Q: What does PBEsol give for interstitial O in a stack of amorphous HfO2 between TiN(001) electrodes (1.9 Å from the electrode's outer plane at interface 2, 8.6×10¹³ per cm²) (remark: one site in one model; the defect moves or rebonds away from this site; includes a wider rearrangement of the stack; only its sign was checked against measurements)?
A: The shift of the electron barrier (positive if the effective work function rises) is 0.44 eV.

Q: What does PBEsol give for an N vacancy in an m-HfO2(001) stack contacted on both sides by TaN(001) electrodes (4.2 angstrom beneath interface no. 1 within the electrode, bonding partners 6 Ta, 7.5×10¹³ per square centimetre) (remark: one site in one model; only its sign was checked against measurements)?
A: The shift of the electron barrier (positive if the effective work function rises) is -0.01 eV.

Q: What does HSE06 give for an oxygen vacancy in a stack of (010)-oriented monoclinic HfO2 between two W(110) electrodes (distance to the outermost electrode plane 4.2 Å, interface 1, in HfO2 (monoclinic), coordination 3 Hf, sheet density 9.4×10¹³ cm⁻²) (remark: one site in one model; only its sign was checked against measurements)?
A: The shift of the electron barrier (positive if the effective work function rises) is -0.35 eV.

Task: estimate the PBEsol result for the N vacancy in TiN(001)/a-SiO2/TiN(001) with Δn_O = +1.7 nm⁻² (4.2 angstrom beneath interface no. 1 within the electrode, bonding partners 6 Ti, 8.6×10¹³ per square centimetre) (remark: one site in one model; only its sign was checked against measurements).
Answer: shift of the electron barrier (positive if the effective work function rises) 0.00 eV

Q: What does HSE06 give for O on N's site in a stack of amorphous Ta2O5 between TiN(001) electrodes with 5.2 more O per nm² (4.3 angstrom beneath interface no. 1 within the electrode, bonding partners 6 Ti, 8.6×10¹³ per square centimetre) (remark: one site in one model; only its sign was checked against measurements)?
A: The shift of the electron barrier (positive if the effective work function rises) is 0.00 eV.

Task: estimate the PBEsol result for carbon on oxygen's site in a stack of monoclinic ZrO2(010) sandwiched between TiN(001) electrodes (3.1 Å from the electrode's outer plane at interface 1, in the monoclinic ZrO2, at a site bonded to 1 Ti + 2 Zr, 9.2×10¹³ per cm²) (remark: one site in one model; the defect moves or rebonds away from this site; includes a wider rearrangement of the stack; another form of the defect shifts it differently; the oxide holds a little charge at the Fermi level; only its sign was checked against measurements).
Answer: shift of the electron barrier (positive if the effective work function rises) 0.32 eV

Q: What does PBEsol give for an O vacancy in a stack of monoclinic HfO2(010) between Mo(110) electrodes with 5.6 more O per nm² (1.7 Å from the electrode's outer plane at interface 2, at a site bonded to 2 Hf + 2 Mo, 9.4×10¹³ per cm²) (remark: one site in one model; only its sign was checked against measurements)?
A: The shift of the electron barrier (positive if the effective work function rises) is -0.05 eV.

Task: estimate the PBEsol result for Cl on O's site in a stack of orthorhombic Hf0.5Zr0.5O2 between W(001) electrodes with 6.0 more O per nm² (d = 1.5 Å from the electrode's outermost plane, interface 1, 1 W + 2 Zr coordination, 7.5×10¹³ cm^-2) (remark: one site in one model; the defect moves or rebonds away from this site; only its sign was checked against measurements).
Answer: shift of the electron barrier (positive if the effective work function rises) 0.01 eV

Task: estimate the HSE06 result for extra H atom at an interstitial site in an Ru(0001)/a-Al2O3/Ru(0001) sandwich (d = 1.1 Å from the electrode's outermost plane, interface 1, 10.5×10¹³ cm^-2) (remark: one site in one model; run without spin; only its sign was checked against measurements).
Answer: shift of the electron barrier (positive if the effective work function rises) 0.02 eV

Q: What does HSE06 give for interstitial H in a stack of orthorhombic Hf0.5Zr0.5O2 between TiN(111) electrodes (d = 1.8 Å from the electrode's outermost plane, interface 2, 6.3×10¹³ cm^-2) (remark: one site in one model; the oxide holds a little charge at the Fermi level; run without spin; only its sign was checked against measurements)?
A: The shift of the electron barrier (positive if the effective work function rises) is 0.06 eV.

Task: estimate the PBEsol result for extra O atom at an interstitial site in an Mo(110)/a-Al2O3/Mo(110) sandwich (d = 2.1 Å from the electrode's outermost plane, interface 1, 8.9×10¹³ cm^-2) (remark: one site in one model; only its sign was checked against measurements).
Answer: shift of the electron barrier (positive if the effective work function rises) -0.05 eV

Task: estimate the LAK result for chlorine on carbon's site in a stack of monoclinic HfO2(001) sandwiched between Ti3AlC(001) electrodes (0.8 angstrom beneath interface no. 1 within the electrode, bonding partners 6 Ti, 7.5×10¹³ per square centimetre) (remark: one site in one model; the defect moves or rebonds away from this site; includes a wider rearrangement of the stack; only its sign was checked against measurements).
Answer: shift of the electron barrier (positive if the effective work function rises) 0.06 eV

Q: What does r2SCAN give for F on O's site in a stack of amorphous HfO2 and amorphous SiO2 between TiN(001) electrodes with 1.7 more O per nm² (2.1 Å from the electrode's outer plane at interface 2 (with the amorphous SiO2), at a site bonded to 1 Si + 1 Ti, 8.6×10¹³ per cm²) (remark: one site in one model; only its sign was checked against measurements)?
A: The shift of the electron barrier (positive if the effective work function rises) is -0.25 eV.

Task: estimate the HSE06 result for oxygen vacancy in a metal-insulator-metal structure with amorphous SiO2 and Pt(111) electrodes (d = 1.5 Å from the electrode's outermost plane, interface 1, 2 Pt + 1 Si coordination, 9.9×10¹³ cm^-2) (remark: one site in one model; includes a wider rearrangement of the stack; run without spin; only its sign was checked against measurements).
Answer: shift of the electron barrier (positive if the effective work function rises) 0.07 eV

Task: estimate the HSE06 result for O on N's site in a stack of amorphous SiO2 between TaN(001) electrodes with 4.0 more O per nm² (3.5 Å inside the electrode from interface 2, at a site bonded to 6 Ta, 8.0×10¹³ per cm²) (remark: one site in one model; the defect moves or rebonds away from this site; only its sign was checked against measurements).
Answer: shift of the electron barrier (positive if the effective work function rises) -0.04 eV

Task: estimate the LAK result for interstitial O in a stack of amorphous SiO2 between Ru(0001) electrodes with 1.1 more O per nm² (1.1 Å from the electrode's outer plane at interface 2, 10.5×10¹³ per cm²) (remark: one site in one model; only its sign was checked against measurements).
Answer: shift of the electron barrier (positive if the effective work function rises) 0.09 eV

Q: What does LAK give for F_i in an amorphous-SiO2 stack bounded by Mo(110) electrodes, with 1.8 more O atoms per nm² (embedded 2.8 Å in the electrode at interface 1, 8.9×10¹³ cm⁻²) (remark: one site in one model; includes a wider rearrangement of the stack; only its sign was checked against measurements)?
A: The shift of the electron barrier (positive if the effective work function rises) is -0.07 eV.

Q: What does r2SCAN give for Al_N in the TiN(001)/a-Al2O3/TiN(001) stack (d = 1.8 Å from the electrode's outermost plane, interface 1, 1 Al + 5 Ti coordination, 8.6×10¹³ cm^-2) (remark: one site in one model; the defect moves or rebonds away from this site; includes a wider rearrangement of the stack; only its sign was checked against measurements)?
A: The shift of the electron barrier (positive if the effective work function rises) is -0.33 eV.

Q: What does r2SCAN give for Al on Pt's site in a stack of monoclinic HfO2(010) between Pt(111) electrodes (topmost electrode plane facing the oxide at interface 1, 1 O + 9 Pt ligands, Ns = 9.4×10¹³ cm⁻²) (remark: one site in one model; only its sign was checked against measurements)?
A: The shift of the electron barrier (positive if the effective work function rises) is -0.02 eV.